| formula | symmetry | theory | remark | GaSI–AlSI mixing energy (Pmn21 endmembers as reference) [meV per atom] |
|---|---|---|---|---|
| AlGaI2S2 | Pc, monoclinic | LAK | doubtful: it includes the strain energy of another functional's geometry | 0.295 |